DFT results

According to PW91, B2 RuAl (uniaxial [110] strain of -0.8%) has a density of states within about 0.2 eV of the Fermi energy of 0.770 states/eV per atom and a mean Fermi speed of 5.681 10⁵ m/s.
According to HSEsol, HfZrV₂N₄ (space group P4/mmm) has a calculated energy gap of 0.00 eV.
According to DFT-PBE, TiAgAl2 (space group P3m1) has a density of states within about 0.2 eV of the Fermi energy of 0.924 states/eV per atom and a mean Fermi speed of 2.369 10⁵ m/s.
According to WC, TaNbC (space group P3m1) has a density of states within about 0.2 eV of the Fermi energy of 0.300 states/eV per atom and a mean Fermi speed of 3.504 10⁵ m/s.
According to DFT-PBEsol, zinc-blende AlAs (space group F-43m) has an a of 5.681 Å, a D_calc of 3.692 g/cm^3, a mean NN distance of 2.460 Å and an average nearest-neighbor distance around As (CN = 4) of 2.460 Å. As measured, it has a = 5.7 Å (zinc blende) and a density of 3.717 g/cm³ (zincblende, 300 K).
At the PBE0 level, LiC (space group Immm) shows a calculated energy gap of 5.31 eV.
According to PET-OMAD-S (machine-learned potential), Nb₃V (space group Fm3̄m) has a shear sound speed (polycrystalline) of 1.457 km/s and an elastic Debye temperature θD of 194.2 K. Experimentally, Nb0.75V0.25 (alloy, Im-3m) has a Debye temperature of 278 K (calorimetric).
At the r2SCAN+rVV10 level, Zn2SeTe (space group P-4m2) (+3% uniaxial strain along [001]) shows a hole effective mass mh* harmonically averaged over directions of 0.240 m_0.